- GaInSbSe in P-3m1, orbitals: Ga In Sb Se: r2SCAN+rVV10 monolayer CBM In(p) fraction 16 %, Sb s-orbital character of the CBM in the freestanding monolayer 2 %, monolayer CBM Sb(p) fraction 2 %, Se s-orbital character of the CBM in the freestanding monolayer 13 %, monolayer CBM Se(p) fraction 19 %